Computed values

Compound	Case	Functional	Remark	Result
β-Ga₂O₃	Ir(Ga) center, charge +2, spin 1, on the Ga site with 6 O at a mean 2.00 Å, about Cs symmetry, nucleus: Ga with 4 O at 1.82 to 1.90 Å, 3.41 Å from the atom with the most spin, mean of 2 alike	HSE06	-	⁶⁹Ga quadrupolar coupling constant CQ 25.1 MHz; asymmetry parameter η 0.09; N↑ − N↓ in the atom's Voronoi cell 0.000 electrons; integrated s spin density inside the atomic PAW sphere -0.001 electrons; Np↑ − Np↓ in the atom's PAW sphere -0.001 electrons; d-orbital spin population in the atom's PAW sphere 0.002 electrons
monoclinic HfO₂	Lu(Hf)-Ta(Hf) complex, global-minimum configuration found for each charge state	HSE06	not checked against measurements	P_min (q = 0), lowest principal value of the elastic dipole tensor Pij (P > 0 for expansion) -0.4 eV; median of the three elastic dipole tensor eigenvalues for the defect with charge 0 (positive when the crystal tends to expand) 1.8 eV; highest principal component of the elastic dipole tensor, P_max (charge state 0, positive for expansion of the host) 4.2 eV